DFT results

Q: What does LC-ωPBE-D3(BJ)/SMD//B3LYP-D4 give for the hydrolytic cleavage of Ge–H by liquid water in the Ge(SiH$_3$)$_2$F–H cluster representing SiGe (associative mechanism, in pure water, 3 extra water molecules treated explicitly) (remark: this method missed its lab check; ωB97M-V's barriers for Ge and SiGe are far above those from measured etch rates)?
A: The Gibbs energy barrier at 25 °C (largest rise from the reactants or any minimum reached first) is 134.5 kJ/mol and the log10 of the Eyring rate per bond in s⁻¹ (25 °C, in pure water) is -10.8.

Task: estimate the ωB97M-V/SMD//B3LYP-D4 result for the aqueous cleavage of the Si-N bond of Si(OSi(OH)3)(OH)2-NHSiH3 (a cluster model of nitride with silica on it) by water (3 further explicit waters, in pure water, associative path) (remark: this method missed its lab check; ωB97M-V's Si-N barriers are far below those from measured etch rates).
Answer: Gibbs energy barrier at 25 °C (largest rise from the reactants or any minimum reached first) 74.3 kJ/mol and log10 of the Eyring rate per bond in s⁻¹ (25 °C, in pure water) -0.2

Q: What does ωB97M-V/C-PCM//B3LYP-D4 give for aqueous Ge–Ge bond scission in the Ge model cluster Ge(GeH$_3$)(OH)$_2$–GeH$_3$ by HF (3 additional explicit H₂O, etchant at 1 mol L⁻¹, alternative pathway (direct, no adduct) rather than the lowest found) (remark: this method missed its lab check; ωB97M-V's barriers for Ge and SiGe are far above those from measured etch rates)?
A: The Gibbs energy barrier at 25 °C (largest rise from the reactants or any minimum reached first) is 141.6 kJ/mol.

Task: estimate the LC-ωPBE-D3(BJ)/SMD//B3LYP-D4 result for the aqueous cleavage of the Si-Si bond of SiH2(OH)-SiH2BH3⁻ (a cluster model of boron-doped silicon) by F⁻ (3 extra explicit H2O, [etchant] = 1 M, associative pathway) (remark: this method missed its lab check; continuum solvation is poor at so high a charge).
Answer: Gibbs energy barrier at 25 °C (largest rise from the reactants or any minimum reached first) 147.4 kJ/mol and log10 of the Eyring rate per bond in s⁻¹ (25 °C, 1 mol/L of etchant) -13.0

Task: estimate the LC-ωPBE-D3(BJ)/SMD//B3LYP-D4 result for the aqueous oxidation of the Si-H bond of Si(SiH3)(OH)2-H (a cluster model of silicon) by peracetic acid (3 further explicit waters, etchant at 1 mol/L, an alternative to the lowest path found, one-step oxidation) (remark: this method missed its lab check).
Answer: Gibbs energy barrier at 25 °C (largest rise from the reactants or any minimum reached first) 146.1 kJ/mol

Task: estimate the ωB97M-V/SMD//B3LYP-D4 result for the aqueous cleavage of the Si-Si bond of SiH2-SiH2 in the ring SiH2(SiH2)3 (a cluster model of amorphous silicon) by F⁻ (associative alternative to the lowest reaction path identified, at 1 M etchant with 3 more explicit waters) (remark: this method missed its lab check).
Answer: Gibbs energy barrier at 25 °C (largest rise from the reactants or any minimum reached first) 55.3 kJ/mol

Q: What does ωB97M-V/SMD//B3LYP-D4 give for aqueous Si-Ge scission with F⁻ as the etching species (SiH(GeH$_3$)(SiH$_3$)-GeH$_3$ cluster for SiGe) (3 extra explicit H2O, [etchant] = 1 M, associative pathway) (remark: this method missed its lab check; ωB97M-V's barriers for Ge and SiGe are far above those from measured etch rates)?
A: The Gibbs energy barrier at 25 °C (largest rise from the reactants or any minimum reached first) is 95.0 kJ/mol, the log10 of the Eyring rate per bond in s⁻¹ (25 °C, 1 mol/L of etchant) is -3.9 and the log10 of the second-order Eyring rate constant per bond in L mol⁻¹ s⁻¹ (25 °C, dilute limit) is -3.9.

Task: estimate the PBE0-D3(BJ)/SMD//B3LYP-D4 result for HF-induced splitting of Si(OH)$_3$-NHCH$_3$ (SiCN model cluster) at its Si–N bond with H$_3$O⁺ as co-reactant under aqueous conditions (3 more waters included explicitly, 1 mol dm⁻³ etchant with its components already associated, proceeds associatively) (remark: this method missed its lab check; ωB97M-V's Si-N barriers are far below those from measured etch rates).
Answer: Gibbs energy barrier at 25 °C (largest rise from the reactants or any minimum reached first) 38.5 kJ/mol and log10 of the Eyring rate per bond in s⁻¹ (25 °C, 1 mol/L of preassociated etchant) 6.0

Task: estimate the ωB97M-V/C-PCM//B3LYP-D4 result for the aqueous cleavage of the Si-O bond of Si(CH2NH2)(OH)2-OSiH3 (a cluster model of a low-k film or a silane's monolayer) by OH⁻ (3 extra explicit H2O, [etchant] = 1 M, associative pathway) (remark: this method missed its lab check).
Answer: Gibbs energy barrier at 25 °C (largest rise from the reactants or any minimum reached first) 57.8 kJ/mol and log10 of the Eyring rate per bond in s⁻¹ (25 °C, 1 mol/L of etchant) 2.7

Q: What does ωB97M-V/SMD//B3LYP-D4 give for B-O bond breaking by HF$_2$⁻(aq) in B$_2$O$_3$ modeled as a B(OH)$_2$-OB(OH)$_2$ cluster (3 extra explicit H2O, [etchant] = 1 M, associative pathway) (remark: this method missed its lab check)?
A: The Gibbs energy barrier at 25 °C (largest rise from the reactants or any minimum reached first) is 47.2 kJ/mol, the log10 of the Eyring rate per bond in s⁻¹ (25 °C, 1 mol/L of etchant) is 4.5 and the log10 of the second-order Eyring rate constant per bond in L mol⁻¹ s⁻¹ (25 °C, dilute limit) is 4.5.

Q: What does ωB97M-V/C-PCM//B3LYP-D4 give for cleavage of the Si–O bond in Si(CH$_3$)$_3$-OSiH$_3$, a molecular model of low-k organosilicate glass, by aqueous H$_3$PO$_4$ + H$_3$O⁺ (direct mechanism with no adduct intermediate, 3 additional explicit waters, preformed etchant complex at 1 mol/L) (remark: this method missed its lab check)?
A: The Gibbs energy barrier at 25 °C (largest rise from the reactants or any minimum reached first) is 85.8 kJ/mol and the log10 of the Eyring rate per bond in s⁻¹ (25 °C, 1 mol/L of preassociated etchant) is -2.2.

Task: estimate the r2SCAN-D4/SMD//B3LYP-D4 result for the aqueous cleavage of the Si-N bond of SiH(NH2)2-NHSiH3 (a cluster model of hydrogen-rich nitride or polysilazane) by OH⁻ (3 further explicit waters, etchant at 1 mol/L, an alternative to the lowest path found, associative path) (remark: this method missed its lab check; ωB97M-V's Si-N barriers are far below those from measured etch rates).
Answer: Gibbs energy barrier at 25 °C (largest rise from the reactants or any minimum reached first) 51.5 kJ/mol

Q: What does ωB97M-V/SMD//B3LYP-D4 give for the aqueous reaction Si(OH)$_3$-OH + H$_3$O⁺ (acid hydrolysis of the Si-O bond) (associative alternative to the lowest reaction path identified, at 1 M etchant with 3 more explicit waters) (remark: this method missed its lab check; probably too high, as the hydronium must stay beside the bond)?
A: The Gibbs energy barrier at 25 °C (largest rise from the reactants or any minimum reached first) is 73.6 kJ/mol.

Task: estimate the ωB97M-V/C-PCM//B3LYP-D4 result for the aqueous cleavage of the Si-Si bond of SiHF-Si on an edge of a ten-atom cage cut from silicon and capped with H, as on a (100) face (a cluster model of silicon) by HF (3 further explicit waters, etchant at 1 mol/L, an alternative to the lowest path found, associative path) (remark: this method missed its lab check).
Answer: Gibbs energy barrier at 25 °C (largest rise from the reactants or any minimum reached first) 90.4 kJ/mol

Q: What does PBE0-D3(BJ)/SMD//B3LYP-D4 give for the aqueous-phase hydrolysis of the In-As linkage by water in the In(OH)$_2$(H$_2$O)-AsH$_2$ cluster representing InAs (microsolvated by 3 additional waters, hydrolysis in pure water) (remark: this method missed its lab check; the metal has fewer neighbors than in many solids, so may react far more easily than its film; the metal may hold too few waters; ωB97M-V's barriers on metals are below measured ones)?
A: The Gibbs energy barrier at 25 °C (largest rise from the reactants or any minimum reached first) is 88.0 kJ/mol and the log10 of the Eyring rate per bond in s⁻¹ (25 °C, in pure water) is -2.6.

Q: What does ωB97M-V/C-PCM//B3LYP-D4 give for the reaction of HF with Si(OSiH$_3$)(OH)$_2$–OSiH$_3$ (model compound for SiO$_2$) that cleaves the Si–O linkage in aqueous solution (4 extra explicit H2O, [etchant] = 1 M, associative pathway) (remark: this method missed its lab check)?
A: The Gibbs energy barrier at 25 °C (largest rise from the reactants or any minimum reached first) is 69.3 kJ/mol and the log10 of the Eyring rate per bond in s⁻¹ (25 °C, 1 mol/L of etchant) is 0.6.